Calculated properties

Crystal; Functional; Remark; Log10 of the rate constant in cm³ molecule⁻¹ s⁻¹ (100 °C, high-pressure limit); Log10 of the rate constant in cm³ molecule⁻¹ s⁻¹ (200 °C, high-pressure limit); Log10 of the rate constant in cm³ molecule⁻¹ s⁻¹ (300 °C, high-pressure limit); Log10 of the rate constant in cm³ molecule⁻¹ s⁻¹ (400 °C, high-pressure limit)
the gas-phase ligand exchange NiHCl + SiH4 → NiH2 + SiH3Cl; transition-state theory with Eckart tunneling on PW6B95-D3(BJ)//ωB97X-D3(BJ); not checked against measurements; -18.9; -17.5; -16.5; -15.8
the gas-phase protolysis BCl2F + HF → BClF2 + HCl; transition-state theory with Eckart tunneling on PW6B95-D3(BJ)//ωB97X-D3(BJ); the same calculation in ωB97M-V missed its lab check on rates; -20.5; -18.9; -17.8; -17.0
ligand redistribution SiCl(CH₃)₃(g) + GeH₄(g) → SiHCl(CH₃)₂(g) + GeH₃CH₃(g); transition-state theory with Eckart tunneling on CCSD(T)//ωB97X-D3(BJ); "not checked against measurements; its basis overbinds saddles with such heavy atoms, so the barrier is probably too low"; -59.2; -49.6; -43.3; -38.9
homogeneous gas reaction in which RhH(CO)₃ oxidatively adds Si₂H₆ to afford RhH(SiH₃)₂(CO)₃; transition-state theory with Eckart tunneling on ωB97M-V//ωB97X-D3(BJ); "this method missed its lab check on rates; may be far slower at low pressure"; -17.1; -16.6; -16.2; -15.9
gas-phase protolysis MoH2Cp2 + (CH3)3CNH2 → MoH((CH3)3CNH)Cp2 + H2; transition-state theory with Eckart tunneling on PBE0-D3(BJ)//ωB97X-D3(BJ); the same calculation in ωB97M-V missed its lab check on rates; -53.7; -45.6; -40.3; -36.5
ligand redistribution TaI₅(g) + GeH₄(g) → TaHI₄(g) + GeH₃I(g); transition-state theory with Eckart tunneling on r2SCAN-D4//ωB97X-D3(BJ); not checked against measurements; -24.9; -22.4; -20.8; -19.7
gas-phase protolysis SiH3N(CH3)2 + (CH3)2NNH2 → SiH2(N(CH3)2)(NHN(CH3)2) + H2; transition-state theory with Eckart tunneling on ωB97M-V//ωB97X-D3(BJ); this method missed its lab check on rates; -35.4; -31.5; -28.9; -27.0
gas-phase ligand exchange NbH3Cp2 + AlCl3 → NbH3CpCl + AlCpCl2; transition-state theory with Eckart tunneling on PBE0-D3(BJ)//ωB97X-D3(BJ); "not checked against measurements; the pair may be trapped as a complex"; -25.3; -22.4; -21.1; -20.1
the gas-phase ligand exchange TaH2F3 + SiH4 → TaH3F2 + SiH3F; transition-state theory with Eckart tunneling on CCSD(T)//ωB97X-D3(BJ); "not checked against measurements; its basis overbinds saddles with such heavy atoms, so the barrier is probably too low"; -21.5; -19.8; -18.6; -17.8
GeH(NH₂)₃ + NH₃ → Ge(NH₂)₄ + H₂ (gas-phase protonolysis); transition-state theory with Eckart tunneling on PBE0-D3(BJ)//ωB97X-D3(BJ); the same calculation in ωB97M-V missed its lab check on rates; -34.4; -30.2; -27.4; -25.4